{"compound": "TiW2Mo4Al", "space_group": "R-3m, #166", "system": "R-3m order with 50% unlike pairs", "method": "DFT-PBEsol", "calculated VBM–CBM gap [eV]": 0.00}